Computed values

Calculations on Mg2MnPd5 [Pbam, no. 55] with r2SCAN yield a maximum local magnetic moment of 4.12 Bohr magnetons, a μ_0M_s of 0.00 T, an unsigned degree of spin polarisation at EF of 0.00 % and an energy of the lowest non-ferromagnetic order relative to the ferromagnetic state of -19 meV per magnetic atom.

Calculations on CrSiSe3 [R-3, no. 148] with r2SCAN+rVV10 yield a maximum local magnetic moment of 2.91 Bohr magnetons, a μ_0M_s of 0.00 T and an energy of the lowest non-ferromagnetic order relative to the ferromagnetic state of -5 meV per magnetic atom.

With r2SCANh, we obtain for garnet-type Ca3In2Si3O12 a ΔEf of -2.96 eV/atom.

With r2SCAN, we obtain for MnPd3Ge2 [Pmc21, no. 26] a bulk modulus B0 of 134 GPa.

Calculations on CoMoTeO6 [P21212, no. 18] with r2SCAN+U+rVV10 yield a theoretical smallest direct gap of 3.00 eV.

With phonons at Γ and the response to a field (r2SCAN), we obtain for pyroxene-type BiGaO3 an effective polar optical phonon energy ħω_po of 47 meV.

With r2SCAN+rVV10, we obtain for the cubic boron arsenide (2 1 1) surface (remark: may be polar) a γ_surf of 2.12 J/m^2.

With r2SCAN+rVV10, we obtain for the TlEr3Te2 (0 0 1) surface [Immm, no. 71] a γ_surf of 0.91 J/m^2.